First-principles data

Within transition-state theory on rev-vdW-DF2//r²SCAN+rVV10, the reaction O-AlMeCl* + H2O → O-AlMe(OH)* + HCl (co-reactant's ligand exchange; following O-H* + AlMe2Cl → O-AlMeCl* + CH4; the grafted Al is bonded to one O and one OH of the surface) on α-cristobalite SiO2(101) with a single-silanol surface concentration of 4.9 × 10¹⁴ cm⁻² (cell area 1.63 nm²) (remark: r2SCAN+rVV10 missed its lab check on barriers; a higher saddle may lie on the way) is found to have a log10 of the rate of crossing the barrier in s⁻¹ (from the gas at 1 Torr, per free site, 200 °C) of -1.2, a log10 of the rate of crossing the barrier in s⁻¹ (from the gas at 1 Torr, per free site, 300 °C) of -0.7, a log10 of the rate of crossing the barrier in s⁻¹ (from the gas at 1 Torr, per free site, 400 °C) of -0.3, a log10 of the rate constant of crossing the barrier in s⁻¹ (from the adsorbed state, 100 °C) of -4.0, a log10 of the rate constant of crossing the barrier in s⁻¹ (from the adsorbed state, 200 °C) of -0.5 and a log10 of the rate constant of crossing the barrier in s⁻¹ (from the adsorbed state, 300 °C) of 1.8.

Within transition-state theory on ωB97M-V//r²SCAN+rVV10, the reaction NH3(g) + H* → NH2* + H2(g) (exchange with a surface group; the two bonds swap partners) at a surface Si atom on H-covered 3C-SiC(001)-2×1 (1.52 nm² cell) (remark: not checked against measurements) is found to have a log10 of the rate of crossing the barrier in s⁻¹ (from the gas at 1 Torr, per free site, 1100 °C) of -3.5, a log10 of the rate of crossing the barrier in s⁻¹ (from the gas at 1 Torr, per free site, 1350 °C) of -2.6 and a log10 of the rate of crossing the barrier in s⁻¹ (from the gas at 1 Torr, per free site, 1600 °C) of -1.9.

Within transition-state theory on HSE06-D3(BJ)//r²SCAN+rVV10 with a CCSD(T) cluster correction, the reaction GeCl4(g) + H* → GeCl3* + HCl(g) (exchange with a surface group; the two bonds swap partners) at a surface Si atom on Si(111)-H surface (1.15 nm² supercell) (remark: not checked against measurements) is found to have a log10 of the rate of crossing the barrier in s⁻¹ (from the gas at 1 Torr, per free site, 400 °C) of -13.7, a log10 of the rate of crossing the barrier in s⁻¹ (from the gas at 1 Torr, per free site, 600 °C) of -9.8, a log10 of the rate of crossing the barrier in s⁻¹ (from the gas at 1 Torr, per free site, 800 °C) of -7.4, a log10 of the rate of crossing the barrier in s⁻¹ (from the gas at 1 Torr, per free site, 1000 °C) of -5.7, a log10 of the rate constant of crossing the barrier in s⁻¹ (from the adsorbed state, 400 °C) of -5.2 and a log10 of the rate constant of crossing the barrier in s⁻¹ (from the adsorbed state, 600 °C) of -1.0.

Within transition-state theory on rev-vdW-DF2//r²SCAN+rVV10, the reaction O-H* + AlMe3 → O-AlMe2* + CH4 (first ligand exchange) on β-Si3N4(0001) surface with 6.0 OH/nm² and 6.0 NH/nm² (cell area 1.50 nm²) (remark: r2SCAN+rVV10 missed its lab check on barriers) is found to have a log10 of the rate of crossing the barrier in s⁻¹ (from the gas at 1 Torr, per free site, 200 °C) of 4.8, a log10 of the rate of crossing the barrier in s⁻¹ (from the gas at 1 Torr, per free site, 300 °C) of 3.9, a log10 of the rate of crossing the barrier in s⁻¹ (from the gas at 1 Torr, per free site, 400 °C) of 3.4, a log10 of the rate constant of crossing the barrier in s⁻¹ (from the adsorbed state, 100 °C) of 5.8, a log10 of the rate constant of crossing the barrier in s⁻¹ (from the adsorbed state, 200 °C) of 7.3 and a log10 of the rate constant of crossing the barrier in s⁻¹ (from the adsorbed state, 300 °C) of 8.3.